{"compound": "triclinic Cu2BaGeS3Se", "space_group": "P1", "system": "-2% equibiaxial strain in (100)", "method": "r²SCAN", "lattice parameter a [Å]": 6.173, "cell parameter along the b axis [Å]": 6.139, "cell length c [Å]": 6.163, "calculated density [g/cm^3]": 4.726, "mean nearest-neighbor separation [Å]": 2.367, "minimum distance from S to its nearest neighbors [Å]": 2.215}